Computed values

Sr4CaO5 (R-3m, no. 166) | r2SCAN meta-GGA | calculated density 4.74 g cm⁻³ | formation energy with respect to competing phases 18 meV/atom | cohesive energy per atom 5.35 eV per atom
Zr6Nb6C11 (C2/m, no. 12) | r2SCAN meta-GGA | V/N 13 Å3/atom